DFT results

Calculations on Zr2N2O in Pnma with MACE-MPA-0 (machine-learned potential) yield an energy per atom referenced to the Pm structure of -19.80 meV atom⁻¹.